CrGeO4 (I41md), (110) surface, 6.6 Å film
functional: BEEF-vdW
electronic density of states near the Fermi level (within about 0.2 eV): 0.327 states/eV per atom
spin polarization near E_F: 100 %
largest on-site spin moment: 2.484 Bohr magnetons

Pd3AgCu2 (P-3m1), (10-10) surface, 4.7 Å film
functional: r2SCAN meta-GGA
average nearest-neighbor distance ⟨d_NN⟩: 2.536 angstrom
film thickness measured between the outermost atomic centers: 3.753 angstrom
smallest interatomic separation: 2.458 angstrom

CdHg₂Te₃ (P3m1, No. 156), neutral interstitial Li, 36-atom cell, from the pure elements
functional: DFT (PBEsol)
remark: doubtful
E_f: -0.70 eV

Sc₂SnS₄ (P4/mmm, No. 123), substitutional N impurity at the S site (next to 4 Sc and 2 Sn), 6.25% N
functional: optB88-vdW
electronic density of states near the Fermi level (within about 0.4 eV): 0.288 states/eV per atom

alpha-AgVO3 (C2/c), (001) surface, 7.9 Å film
functional: DFT (PBEsol)
calculated smallest direct gap: 1.820 eV

KNa₂CrO₄ (I4̄2m, No. 121)
functional: MS1
electronic density of states near the Fermi level (within about 0.4 eV): 0.181 states/eV per atom
spin polarization near E_F: 100 %
largest on-site spin moment: 0.887 Bohr magnetons

Ba₃Bi₄O₁₂ (Im3̄, No. 204), neutral O self-interstitial, 38-atom cell, from the pure elements
functional: DFT (PBEsol)
E_f: 1.03 eV

(100) Pt₈Ni surface (I4/mmm, No. 139), 8.2 Å film
functional: DFT (PBEsol)
surface formation energy: 2.44 J/m2

AuSbTe (C2/m, No. 12)
functional: DFT (PBEsol)
electronic density of states near the Fermi level (within about 0.4 eV): 0.353 states/eV per atom

Sr2CaWN4 (Pmn21), neutral Ca-on-W antisite, 32-atom cell
functional: r2SCAN+rVV10
net magnetic moment of the simulation cell (spin only): 4 Bohr magnetons
largest on-site spin moment: 0.852 Bohr magnetons

SiWO₅ (C2/c, No. 15), substitutional Fe impurity at the Si site, 1 in 4
functional: HISS
calculated widest DOS gap near the Fermi level E_F: 2.214 eV
calculated energy gap between occupied and unoccupied states: 2.214 eV
net magnetic moment of the simulation cell (spin only): 4 Bohr magnetons
largest on-site spin moment: 3.339 Bohr magnetons

(001) Co₂Pd₃Ni₄ surface (C2/m, No. 12), 11.0 Å film
functional: DFT (PBEsol)
electronic density of states near the Fermi level (within about 0.2 eV): 1.295 states/eV per atom
spin polarization near E_F: -74.70 %
largest on-site spin moment: 2.065 Bohr magnetons